First-principles data

At the DFT-r2SCAN level, Sn2TiWSe8 in C2/m ((001)-plane biaxial strain: -0.5%) (remark: doubtful: the average over energy may be far from the value at the Fermi level itself, and can even change the other way) shows a density of states within about 0.4 eV of the Fermi level of 0.455 states/eV per atom.
According to PET-OMAD-S+D3(BJ) (machine-learned potential), AlSBr in P3m1 has a formation energy of -1.21 eV per atom.
At the DFT-PBEsol level, AuCo3N in P-4m2 (remark: not the ground state) shows a volume of 10.7 Å³ per atom.
According to SevenNet-0 (machine-learned potential), stannite ZnCu2SiTe4 in I-42m has a formation energy of -0.21 eV per atom.
At the PET-MAD-S 1.6 (machine-learned potential) level, CdMgSi2As4 in Aem2 shows a formation energy of -0.26 eV per atom.
At the DFT-PBEsol level, MnAl in P4/mmm (-2.25% uniaxial strain along [001]) shows a volume of 12.7 Å³ per atom.
According to PET-OMAD-S (machine-learned potential), InV3 in Cmcm (remark: doubtful: it relaxed to a cell whose proportions differ from the given one's by over 8%) has a formation energy of 0.07 eV per atom.
At the DFT-PBEsol level, RhCoTiSi in Cmmm shows a density of states within about 0.4 eV of the Fermi level of 0.657 states/eV per atom.
According to BEEF-vdW, Ag3AuIn8 in I4/m (remark: doubtful: it includes the strain energy of another functional's geometry) has a formation energy of -0.02 eV per atom.
At the MACE-MPA-0 (machine-learned potential) level, MgGeSbAs in Ama2 (ordering with C2 symmetry, 58% of pairs unlike) shows a formation energy of -0.12 eV per atom.
At the DFT-PBEsol level, MoMg3O6 in C2/m shows an electron effective mass of 1.17 electron masses.
At the vdW-DF3-opt1 level, TiMoV2N4 in P-6m2 shows a density of states within about 0.2 eV of the Fermi level of 0.565 states/eV per atom.